Computed values

We ran optB86b-vdW on CaYPt$_2$Cd (space group C2) (remark: doubtful: it includes the strain energy of another functional's geometry) and found that its alloy formation enthalpy from the Immm parent compounds Ca$_2$Pt$_2$Cd and Y$_2$Pt$_2$Cd is 0.224 meV per atom.